DFT results

compound; space group; case; theory; remark; ²⁹Si Fermi contact term [MHz]; ²⁹Si anisotropic hyperfine parameter b (with A∥ = a + 2b) [MHz]
diamond cubic Si; Fd-3m; interstitial Ta, charge 0, spin 1/2, about C3v symmetry, nucleus: Si with 4 Si at 2.36 Å, 5.93 Å from the atom with the most spin, mean of 3 alike; r2SCAN on HSE06 geometries; "sensitive to the k-mesh; the isotropic part lacks core polarization"; -12.9; -0.85